| crystal | symmetry | system | functional | remark | result |
|---|---|---|---|---|---|
| niobium trialuminide (NbAl3) | I4/mmm, tetragonal | vacancy-mediated migration of manganese, substitutional on the Al site, paired with V_Al | r2SCAN meta-GGA | not checked against measurements | solute–vacancy binding energy (positive = attractive) -0.08 eV |
| gallium arsenide (GaAs) | F-43m, cubic | antimony on the arsenic site at the undissociated screw dislocation, Burgers vector 1/2⟨110⟩, line along ⟨110⟩, core structure: glide set, reconstructed with a double period, one defect per 16.0 Å of line | r2SCAN meta-GGA | - | distance between antimony and its closest atom in the bulk, charge 0 2.59 angstrom; Löwdin partial charge of Sb in the bulk for the 0 charge state 0.22 e; defect-induced volume change upon relaxation in the bulk, charge 0 11.3 Å3 |
| zinc sulphide (ZnS) | F-43m, cubic | tensile loading in the [111] direction, uniaxial stress state | r2SCAN meta-GGA | - | elastic strain energy per atom under a tensile strain of 1% 0.9 meV/atom; elastic strain energy per atom under a tensile strain of 2.5% 5.0 meV/atom; elastic strain energy per atom under a tensile strain of 5% 19.1 meV/atom; elastic strain energy per atom under a tensile strain of 7.5% 41.8 meV/atom; elastic strain energy per atom under a tensile strain of 10% 71.6 meV/atom; elastic strain energy per atom under a tensile strain of 12.5% 107.3 meV/atom |
| O(ads) as an atomic adsorbate on Al-terminated Ni2Al3(10-11) | - | - | optB88-vdW//rev-vdW-DF2 | the same calculation in rev-vdW-DF2 missed its lab check | ΔE_f [H2O(g)/H2(g) reference] -2.34 eV |
| bare Ni(111) facet | - | reaction SiH4 → SiH3* + H* (dissociative adsorption), 0.83 nm² supercell | RPBE//r²SCAN+rVV10 | not checked against measurements | reaction energy relative to the separated reactants -1.23 eV |
| polar Pca2₁ phase of HfO2 with 6.25 cat.% La and compensating vacancies on 1.56% of O sites | - | epitaxially strained to the (001) plane of the polar phase at +3% biaxial strain, in its own lowest-energy orientation, single Hf30La2O63 SQS | DFT-LDA | not checked against measurements | total energy relative to the ferroelectric orthorhombic (Pca2_1) film -25.5 meV per formula unit |
| monoclinic gallium(III) oxide | - | substitutional aluminum on the gallium site neighboring substitutional lithium on the gallium site, charge +1, spin 3/2, on the Ga site with 4 O at a mean 1.84 Å and the Ga site with 6 O at a mean 2.00 Å, about C1 symmetry, nucleus: O with 3 Ga at 1.85 to 2.01 Å, 4.93 Å from the atom with the most spin | HSE06 hybrid DFT | the ground state is unsure | ¹⁷O A_iso -12.1 MHz; anisotropic ¹⁷O hyperfine coupling constant b (A∥ = a + 2b) -8.27 MHz; oxygen-17 quadrupole coupling constant (QCC) 3.24 MHz; η 0.11; net spin within the atom's Voronoi cell 0.140 electrons; atomic s spin population ρ_s (PAW sphere) 0.005 electrons |
| O vacancy decorated with 2 H atoms in the interfacial region of amorphous HfO2 on monolayer WS2 | - | 1.1 Å deep in a-HfO2, measured from interface 1 | r²SCAN+rVV10 | one site in one model; the defect moves or rebonds away from this site; a lower structure may be missing; the passivant doesn't stay bonded at the defect; not checked against measurements | binding energy (positive if bound) relative to 2 free H atoms (Fermi level at the VBM of monolayer WS2) 7.25 eV; binding energy (positive if bound) relative to 2 free H atoms (Fermi level at mid-gap of monolayer WS2) 5.54 eV |
| β-Si3N4(0001) with 6.0 NH2 and 6.0 NH per nm² | - | band of the antisymmetric C-H stretch of CH3 bonded to C (12 modes per cell) at the reacting site after the step N-H* + Mo(NtBu)2(NMe2)2 → N-Mo(NtBu)2(NMe2)* + HNMe2, 1.5 nm² cell | DFT (PBEsol) | such values missed their lab check in r2SCAN+rVV10; the product may have lower forms | intensity-weighted ⟨ν̃_harm⟩ 3032 cm^-1 |
| a-GaZnO (Ga:Zn = 5:1) | - | O atom (bonded to 3 Ga; 2.62 Å from the defect) (the higher in coupling of 2 such) at interstitial H (charge -1; as H on metal; nearest metals Ga at 1.6 Å, Ga at 2.6 Å, Ga at 2.7 Å, Ga at 2.8 Å and Zn at 2.9 Å) | r2SCAN meta-GGA | such values missed their lab check; a learned potential made the glass; usually not the lowest form at this charge | ¹⁷O quadrupole coupling C_Q (eQV_zz/h) 5.05 MHz; quadrupole asymmetry parameter η 0.18 |
| B diffusion into the stepped Rh(211) surface | - | boron coverage 1.4 nm⁻², from the most favorable site on the surface to the most favorable one at most 2.15 Å beneath it | rev-vdW-DF2 | not checked against measurements | overall electronic energy barrier (w/o ZPVE) 1.09 eV; ΔZPE‡ -0.02 eV; frequency prefactor evaluated at 300 °C 7.8e+12 s⁻¹ |
| Hf at the Mo(110)/TiN(001) coincidence interface | - | one impurity atom per 0.84 nm², near-coincidence match of 12:10 surface cells, in-plane rotation 26.2°, misfit accommodated by straining TiN -1.9% and -4.1% | r2SCAN meta-GGA | this method missed its lab check; an idealized interface, with no sites tried inside the TiN; the fracture surfaces are metastable | effect of solute on work of separation, per solute atom, Rice-Wang (positive = cohesion-enhancing, negative = embrittling), TiN-side fracture surface carrying the solute 4.15 eV; ΔW_sep (solute on the TiN fracture surface) 0.79 J/m^2 |
| near-interface V_Ga for SiO2 on polar-face GaN | - | d = 5.9 Å from interface 1 into GaN, (0001) Ga-face of GaN abutting SiO2, NN: 4 N | HSE06 hybrid DFT | one site in one model; a metastable level; the defect moves or rebonds away from this site; a broken-symmetry spin state; this method missed its lab check | thermodynamic charge transition level ε(+2/+1) referenced to the GaN valence band maximum 1.01 eV; E_C − E_t (+2/+1, GaN) 2.21 eV; thermodynamic transition level ε(+2/+1) relative to the valence band maximum of amorphous SiO2 2.02 eV; E_c − E(+2/+1), amorphous SiO2 5.45 eV |
| α-aluminum oxide | R-3c, rhombohedral | substitutional calcium on the aluminum site, charge +1, spin 1, about C1 symmetry, nucleus: Al with 6 O at 1.80 to 2.16 Å, 2.16 Å from the atom with the most spin | HSE06 hybrid DFT | the isotropic part lacks core polarization | a_iso(²⁷Al) -12.0 MHz; ²⁷Al anisotropic hyperfine constant b (A∥ = a + 2b) 0.30 MHz |
| BN | F-43m | Mn on B's site, charge +2, spin 1, about Td symmetry, nucleus: B with 4 N at 1.56 to 1.57 Å, 3.63 Å from the atom with the most spin, mean of 6 alike | HSE06 hybrid DFT | in a test radical the isotropic part was over 25% off the all-electron value | A(¹¹B) principal value (smallest in magnitude) -0.34 MHz; boron-11 HFC principal value (second largest in magnitude) -0.38 MHz; ¹¹B principal hyperfine component A_zz (largest in magnitude) 1.52 MHz; part of the ¹¹B hyperfine constant a_iso due to core-electron spin polarization -0.01 MHz |
| one C atom on free-standing pristine monolayer h-BN | - | - | r²SCAN+rVV10 | not checked against measurements | further energy gain over its best ordinary site (at a site where it displaces an atom of the sheet, at coarser settings) 0.42 eV |
| GaN(10-10) with a single NH2 on each outermost Ga and a single H on each outermost N | - | recoil ejection of Ga(NH2) from the surface, 12.65 eV of recoil energy imparted along the outward normal to the entire Ga(NH2) moiety, attached via 3 Ga–N bonds with its Ga lying 2.47 Å beneath the topmost atom, 0.99 nm² simulation cell, 0 K, single run | r²SCAN molecular dynamics | may be off, as the trajectory didn't conserve energy well | magnetization integrated over the atomic spheres of the Ga(NH2) at 10.3 fs 0.00 Bohr magnetons; magnetization integrated over the atomic spheres of the Ga(NH2) at 20.8 fs 0.00 Bohr magnetons; magnetization integrated over the atomic spheres of the Ga(NH2) at 32.8 fs 0.00 Bohr magnetons; magnetization integrated over the atomic spheres of the Ga(NH2) at 47.8 fs 0.00 Bohr magnetons; magnetization integrated over the atomic spheres of the Ga(NH2) at 68.8 fs 0.06 Bohr magnetons; magnetization integrated over the atomic spheres of the Ga(NH2) at 97.3 fs 0.43 Bohr magnetons |
| AlSb | F-43m | recoiling Al atom, bonded to 4 Sb, 144-atom cell at 0 K, kicked along [-1 1 0.2], 43° from pointing at a bonded neighbour, on a line that passes 0.6 Å from the Al atom 4.3 Å ahead | r²SCAN molecular dynamics | not checked against measurements; from the kinematics of one head-on collision with a free atom | threshold Xe ion energy for any lasting displacement damage 16.8 eV; electron beam energy threshold for any lasting displacement damage 106 keV |
| H-terminated Si(110) (one H per surface Si atom) | - | etch step (*Si)(*SiH)2SiCl + HF(g) → (*Si)(*SiH)SiClF + *SiH2 (HF breaking the Si-Si chain bond), cell area 1.25 nm² | transition-state theory on rev-vdW-DF2//r²SCAN+rVV10 | r2SCAN+rVV10 missed its lab check on barriers | log10 of the reaction rate per free site in s⁻¹ from the gas phase at 1 Torr and 25 °C -26.2; log10 of the reaction rate per free site in s⁻¹ from the gas phase at 1 Torr and 250 °C -13.7; log10 of the reaction rate per free site in s⁻¹ from the gas phase at 1 Torr and 600 °C -6.9; log10 of the rate constant in s⁻¹ for passage from the adsorbed state through the TS at 25 °C -20.3; log10 of the rate constant in s⁻¹ for passage from the adsorbed state through the TS at 250 °C -6.6 |
| a shorted capacitor of polar (Pca21) ZrO2 (001) between Mo(110) electrodes | - | 8 cation planes thick, bcc Mo strained to fit the film, abrupt single-domain model, polarization counted from cubic fluorite, with 1 O removed for each outermost cation at its top interface | RPBE on r²SCAN+rVV10 geometries | not checked against measurements; such voltages were far off in lab checks, mostly with the wrong sign | built-in voltage (Φ_Bn,top − Φ_Bn,bottom)/q at D = 0 -0.53 V |
| ordered Hf0.5Zr0.5O2 | Pc, monoclinic | substitutional aluminum on the zirconium site neighboring substitutional aluminum on the zirconium site, polar orthorhombic phase, Hf and Zr in alternate (001) planes, charge -1, spin 1/2, about C1 symmetry, nucleus: Zr with 7 O at 2.04 to 2.32 Å, 3.55 Å from the atom with the most spin | r²SCAN on HSE06 geometries | this charge is never the stable one; the isotropic part lacks core polarization; in a test radical the isotropic part was over 25% off the all-electron value | ⁹¹Zr anisotropic hyperfine coupling constant b (A∥ = a + 2b) -0.55 MHz |
| wurtzite-phase Al0.67Sc0.33N(0001) layer between two platinum (111) contacts held at the same potential | - | 8 cation planes thick, ordered alloy with zigzag chains of the rarer cation, fcc Pt strained to fit the film, abrupt single-domain model, polarized from bottom to top, with one added H atom in the layer of cation plane 2 from the bottom, one per 55 Å², neutral cell, planes counted from the interface that the polarization points away from | r²SCAN+rVV10 | not checked against measurements | mean net Bader charge on the cations of cation layer 1 2.22 e; mean net Bader charge on the cations of cation layer 2 2.23 e; mean net Bader charge on the cations of cation layer 3 2.23 e; mean net Bader charge on the cations of cation layer 4 2.23 e; mean net Bader charge on the cations of cation layer 5 2.23 e; mean net Bader charge on the cations of cation layer 6 2.23 e |
| a shorted capacitor of polar (Pca21) Hf0.5Zr0.5O2 (001) between ZrN(001) electrodes | - | 8 cation planes thick, ordered alloy, rock-salt ZrN strained to fit the film, abrupt single-domain model, polarization counted from cubic fluorite | PBEsol with a finer k-mesh on r²SCAN+rVV10 geometries | the same calculation in r2SCAN+rVV10 missed its lab check; includes any change in the interface's bonding | Φ_n(P away from electrode) − Φ_n(P toward electrode) 0.02 eV |
| C interstitial near the nitrided SiO2/4H-SiC interface on the polar (0001) and (000-1) faces | - | 1.8 Å into the amorphous SiO2 from interface 1, the Si face, (0001), of 4H-SiC against nitrided SiO2, bonded to 1 C + 1 H at charge +2, bonded to 1 C + 2 Si at charge -2, Fermi level at the VBM of 4H-SiC, against graphite | HSE06 hybrid DFT | one site in one model; not converged with the cell's size; not checked against measurements | E^f (q = -2) 6.86 eV |